Computed values

lead(IV) oxide (PbO2) (Pnma), (1 0 0)-oriented surface, 8.1 Å slab by PBEsol+D3(BJ) → density of states within about 0.2 eV of the Fermi level 0.173 states/eV per atom
Al1 Ge1 Sc1 (Cmcm), (1 0 0)-oriented surface, 7.9 Å slab by HSE06 → density of states within about 0.2 eV of the Fermi level 0.294 states/eV per atom
Au1 Pd2 Zn1 (Fm-3m), (1 1 0)-oriented surface, 8.8 Å slab by PBEsol → density of states within about 0.2 eV of the Fermi level 0.266 states/eV per atom
Co6 Hf1 Zn5 (Cmmm), (0 1 0)-oriented surface, 6.1 Å slab by HSE06 (remark: doubtful: the cells may be in different spin or electronic states, so their differences needn't come from the stated change) → density of states within about 0.2 eV of the Fermi level 0.372 states/eV per atom
Mg2Rh (P-62m), (10-10) surface, 6.5 Å film by HSE06 → density of states within about 0.2 eV of the Fermi level 0.301 states/eV per atom
Co4 In5 Ni1 (P4/mmm), (1 1 0)-oriented surface, 6.5 Å slab by HSE06 → density of states within about 0.2 eV of the Fermi level 0.199 states/eV per atom, spin polarisation near the Fermi level 24.25 %, largest spin moment on one atom 1.892 μB
Zr2Co2Sn (Cmmm), (100) surface, 5.8 Å film by HSE06 → density of states within about 0.2 eV of the Fermi level 0.685 states/eV per atom
Ti2WB2 (P4/mbm) by TM → density of states within about 0.2 eV of the Fermi level 0.456 states/eV per atom
Hg3 Sr1 (P63/mmc), (0001)-oriented surface, 10.2 Å slab by PBEsol (remark: doubtful) → density of states within about 0.2 eV of the Fermi level 0.545 states/eV per atom
Al1 Au6 Pd2 (C2/m), (1 1 0)-oriented surface, 5.8 Å slab by PBEsol (remark: doubtful) → density of states within about 0.2 eV of the Fermi level 0.325 states/eV per atom
In5 Sr1 (P6/mmm), (11-20)-oriented surface, 10.3 Å slab by PBEsol (remark: doubtful) → density of states within about 0.2 eV of the Fermi level 0.534 states/eV per atom
NiAuSnSb, (11-20) film, about 10 Å thick (on the ordered crystal's own axes) by HSEsol → density of states within about 0.2 eV of the Fermi level 0.378 states/eV per atom
Zr2AlN (R-3m) by optB88-vdW → density of states within about 0.2 eV of the Fermi level 0.374 states/eV per atom, mean Fermi velocity 4.405 10⁵ m/s
metallic rhodium (Rh) (R-3m), (0001)-oriented surface, 19.6 Å slab by WC → density of states within about 0.2 eV of the Fermi level 1.641 states/eV per atom
Nb2CoNi3 (P63/mmc), (10-10) surface, 8.2 Å film by HSE06 → density of states within about 0.2 eV of the Fermi level 0.405 states/eV per atom, spin polarisation near the Fermi level -6.44 %, largest spin moment on one atom 2.030 μB
Fe5Co3PtNi (P4mm), (110) surface, 3.8 Å film by PBEsol → density of states within about 0.2 eV of the Fermi level 0.785 states/eV per atom, spin polarisation near the Fermi level -57.07 %, largest spin moment on one atom 3.022 μB